Simulation summary

crystal & symmetry & case & method & remark & result \\
\hline
TaSn3S8 & P2/m & neutral Cu interstitial, 24-atom cell, from the pure elements & BEEF-vdW & doubtful: it includes the strain energy of another functional's geometry & E$_{form}$ -0.02 eV \\
PdGeBi & C2/m & (100) face, 8.8 Å film & MACE-MPA-0 (machine-learned potential) & - & surface energy σ 0.45 J m-2 \\
ScGa$_{3}$Al$_{3}$N$_{7}$ & Cm & - & LDA & - & calculated widest band gap in the vicinity of the Fermi level 2.771 eV; calculated ε(lowest unoccupied) − ε(highest occupied) 2.771 eV \\
AgHg$_{2}$InTe$_{4}$ & I$\bar{4}$2m & Sb substituting for Te, 1 in 16 & MACE-MPA-0+D3(BJ) (machine-learned potential) & - & ΔE$_{sub}$ 0.66 eV \\
NiNbO$_{4}$ & C2/m & (001) face, 6.1 Å film & r2SCAN & - & magnetization M 0.17 μ_B/atom \\
discandium carbide & P$\bar{3}$m1 & Ir substituting for Sc, 1 in 18 & PBEsol & - & DOS within ~0.4 eV of E$_{F}$ 0.743 states/eV per atom \\
Ca3PtPd2Ni6 & C2/m & Ag substituting for Ni, 1 in 18 & r2SCAN & - & unit-cell parameter a 8.796 angstrom; lattice constant b 5.033 angstrom; cell length c 9.041 angstrom; doped-site bond distance d$_{avg}$, averaged over the 7 nearest neighbours 2.659 angstrom; relative change in mean atomic volume 1.576 % \\
Ni$_{2}$Cu$_{3}$Ag$_{3}$Al$_{2}$ & Pm & - & PBEsol & - & magnetization M 0.03 μ_B/atom \\
ordered Ga$_{1.5}$Al$_{0.5}$Se$_{0.5}$Te$_{2.5}$ & Cm & (010) face, 4.1 Å film & r2SCAN+rVV10 & - & surface energy σ 0.36 J m-2 \\
Ag$_{2}$HgSnS$_{3}$Te & Cm & (010) face, 16.3 Å film & r2SCAN & - & IP 6.08 eV \\
BaNiGe & Pnma & (100) face, 8.8 Å film & HSE06 & - & vacuum work function 2.83 eV \\
eta-AuSn$_{4}$ & Ccce & (010) face, 11.7 Å film & r2SCAN & - & surface energy σ 0.42 J m-2 \\
Y$_{2}$Ni$_{2}$Cu$_{3}$ & C2/m & (100) face, 13.2 Å film & r2SCAN & - & surface energy σ 1.18 J m-2 \\
cobalt(II) telluride & P4/nmm & freestanding sheet, 3 layers & TASK & - & vacuum work function 3.89 eV \\
Sc$_{3}$ZnO & P6$_{3}$/m & neutral C interstitial, 30-atom cell & LDA & - & DOS within ~0.4 eV of E$_{F}$ 0.775 states/eV per atom \\
SrMn2F6 & P-31m & (10-11) surface, 10.5 Å film & HSE06 & - & IP 6.49 eV \\
Nb4C2SiGe & P-6m2 & (11-20) surface, 4.8 Å film & HSE06 & doubtful: it includes the strain energy of another functional's geometry & surface energy σ 2.47 J m-2 \\
ordered HfSnS$_{1.5}$Se$_{2.5}$ & P3m1 & Bi substituting for Se (site 3 of 5), 1 in 15 & rVV10 & doubtful: the moment doesn't fit the electron count, so bands are partly filled on this k-mesh & net μ$_{spin}$ per cell 0.750 μB; largest on-site spin moment 0.202 μB \\
BiSb3 & R-3m & - & PBEsol+D3 & - & atomic volume 30.5 Å3/atom \\
LaYAsSb & R3m & (11-20) surface, 4.3 Å film & r2SCAN & - & CBM depth below vacuum 3.16 eV \\
Nb3Ru & Pm-3n & neutral Ru vacancy, 32-atom cell, Ru-rich & r2SCAN & - & E$_{form}$ 4.51 eV \\
ZrMoWO$_{8}$ & Cc & - & PET-MAD-S 1.6 (machine-learned potential) & - & atomic volume 13.0 Å3/atom \\
Nb$_{8}$Au & I4/mmm & (100) face, 4.8 Å film & HSE06 & doubtful: it includes the strain energy of another functional's geometry & surface energy σ 2.81 J m-2 \\
TiPd5Sb & P4/mmm & Cd substituting for Sb, 1 in 4 & PBEsol & - & ΔE$_{sub}$ 0.05 eV \\